DFT results

At the HSE06+D3 level, ZnPSeS2 in C2/m shows a lattice constant a of 6.113 Å, a lattice constant b of 10.39 Å, a lattice constant c of 7.027 Å, a density of 3.719 g/cm³, a mean distance to the nearest neighbour of 2.158 Å and a β of the conventional cell of 106.6 °.
According to HSE06, the (100) surface of RhCu5 in No. 65 (5.5 Å film) (remark: doubtful: it includes the strain energy of another functional's geometry) has a surface energy of 1.63 J/m².